Computed values

Compound; Theory; Remark; E_ad at the lower side of the step edge (isolated-atom reference, negative = stable) [eV]
Ir monomer at a close-packed step on Al(100); RPBE; "the same calculation in r2SCAN+rVV10 missed its lab check on metal adatoms; the adatom is metastable, as it's lower once it enters or rearranges the surface"; -7.557
single Cr adatom at a square-microfacet (A-type) step on the Ir(111) surface; DFT (PBEsol); the same calculation in r2SCAN+rVV10 missed its lab check on metal adatoms; -5.127
single Co adatom at a square-microfacet (A-type) step on the Ag(111) surface; RPBE; the same calculation in r2SCAN+rVV10 missed its lab check on metal adatoms; -2.445
adsorbed Cu monomer at a type-B step (triangular microfacet) on Os(0001); DFT (PBEsol); the same calculation in r2SCAN+rVV10 missed its lab check on metal adatoms; -4.268
adsorbed Au monomer at a type-B step (triangular microfacet) on Mg(0001); r2SCAN+rVV10; "this method missed its lab check on metal adatoms; the adatom is metastable, as it's lower once it enters or rearranges the surface"; -4.477
a single Au adatom at a B step (with a triangular microfacet) of Re(0001); DFT (PBEsol); the same calculation in r2SCAN+rVV10 missed its lab check on metal adatoms; -4.284
Al monomer at a close-packed step on V(110); DFT (PBEsol); the same calculation in r2SCAN+rVV10 missed its lab check on metal adatoms; -4.717
Mn monomer at a close-packed step on Ta(110); r2SCAN+rVV10; "this method missed its lab check on metal adatoms; functionals disagree on its spin; the slab's magnetism may be an artefact"; -3.921
adsorbed Al monomer at a type-B step (triangular microfacet) on Hf(0001); DFT (PBEsol); the same calculation in r2SCAN+rVV10 missed its lab check on metal adatoms; -4.499
Ti monomer at a close-packed step on Nb(110); r2SCAN+rVV10; "this method missed its lab check on metal adatoms; functionals disagree on its spin; the slab's magnetism may be an artefact"; -4.956
single Fe adatom at a square-microfacet (A-type) step on the Rh(111) surface; DFT (PBEsol); the same calculation in r2SCAN+rVV10 missed its lab check on metal adatoms; -5.730
adsorbed Au monomer at a type-B step (triangular microfacet) on Zn(0001); r2SCAN+rVV10; "this method missed its lab check on metal adatoms; the adatom is metastable, as it's lower once it enters or rearranges the surface"; -3.746
single Zn adatom at a square-microfacet (A-type) step on the Co(0001) surface; RPBE; the same calculation in r2SCAN+rVV10 missed its lab check on metal adatoms; -1.340
Zr monomer at a close-packed step on Cu(100); r2SCAN+rVV10; "this method missed its lab check on metal adatoms; the adatom is metastable, as it's lower once it enters or rearranges the surface"; -5.216
a single Ir adatom at a close-packed step of Au(100); DFT (PBEsol); "the same calculation in r2SCAN+rVV10 missed its lab check on metal adatoms; the adatom is metastable, as it's lower once it enters or rearranges the surface; functionals disagree on its spin"; -5.543
adsorbed Co monomer at a type-B step (triangular microfacet) on Ti(0001); RPBE; the same calculation in r2SCAN+rVV10 missed its lab check on metal adatoms; -4.745
Zr monomer at a close-packed step on W(110); r2SCAN+rVV10; "this method missed its lab check on metal adatoms; the slab's magnetism may be an artefact"; -7.207
single Al adatom at a square-microfacet (A-type) step on the Pd(111) surface; r2SCAN+rVV10; "this method missed its lab check on metal adatoms; the adatom is metastable, as it's lower once it enters or rearranges the surface; the slab's magnetism may be an artefact"; -6.017